First-principles data

Formula  Symmetry  Functional  Fermi-level limit for hole doping, measured upward from the top of the valence band [eV]  n-type Fermi-level pinning position below the conduction band edge [eV]
TiSiO4  Cmcm  the study of doping limits (r2SCAN, against HSE06's band edges)  1.46  -0.83